- Gd3Mn7Bi10 (R-3m): r2SCAN+rVV10 (remark: the magnetic order is undecided) magnetic moment 2.44 μ_B/atom
- ZnWN2 (P63mc): r2SCAN meta-GGA magnetic moment 0.00 μ_B/atom
- CsCl-type YbIr: DFT (PBE) E_form -0.41 eV per atom
- Pb2Cl3F (Cc): HSE06 hybrid DFT magnetic moment 0.00 μ_B/atom